Calculated properties

With r²SCAN with semicore states, we obtain for a Zn atom (bonded to 4 O at 1.93 to 2.13 Å) (the lower in coupling of 2 such) in a-InGaZnO4 cooled at a rate of 3 × 10¹² K/s (sample 2, generated by quenching, no defect introduced) (remark: such values missed their lab check; a learned potential made the glass) a ⁶⁷Zn NMR quadrupolar coupling parameter C_Q of 23.0 MHz. With HSE06 on r²SCAN geometries, we obtain for a Zn atom (neighbours O at 1.96, 1.98, 2.03 and 2.43 Å; H at 1.68 Å; nearest metal Ga at 2.72 Å; 1.68 Å from the defect) at interstitial H (charge -1; as H on metal; nearest metals Zn at 1.7 Å, Ga at 1.7 Å, Zn at 2.9 Å, Zn at 3.0 Å and In at 3.3 Å) in a-InGaZnO (In:Ga:Zn = 1:1:2) (remark: such values missed their lab check; a learned potential made the glass; usually not the lowest form at this charge; includes a lasting rearrangement of the glass) a ⁶⁷Zn NMR quadrupolar coupling parameter C_Q of 24.6 MHz and an asymmetry parameter of the nuclear quadrupole interaction of 0.26. With HSE06 on r²SCAN geometries, we obtain for a Zn atom (bonded to 4 O; 2.65 Å from the defect) at interstitial H (charge -1; as a hydroxyl; nearest metals Ga at 2.3 Å, Zn at 2.3 Å, Zn at 2.4 Å, Zn at 2.6 Å and Zn at 2.7 Å) in amorphous Ga-Zn oxide (Ga:Zn = 1:2) (remark: such values missed their lab check; a learned potential made the glass; metals trap two of the electrons, and in HSE06 such forms are almost never as stable as charge +1; includes a lasting rearrangement of the glass) a ⁶⁷Zn NMR quadrupolar coupling parameter C_Q of 24.2 MHz. With LAK on r²SCAN geometries, we obtain for a Zn atom (bonded to 4 O; 3.27 Å from the defect) at an O vacancy holding one H (charge +1; as H on metal; the missing O was bonded to 1 In and 2 Ga; nearest metals In at 1.9 Å, Ga at 2.4 Å, Ga at 2.7 Å, Zn at 3.2 Å and Zn at 3.3 Å) in a-InGaZnO (In:Ga:Zn = 2:1:1) (remark: such values missed their lab check; a learned potential made the glass) a ⁶⁷Zn NMR quadrupolar coupling parameter C_Q of -32.6 MHz.